DFT results

According to r2SCAN+rVV10, Y3Se2S2 [#12] has a wavelength (dip in reflectance) of 730 nm and a reflectance (dip in reflectance) of 5 %.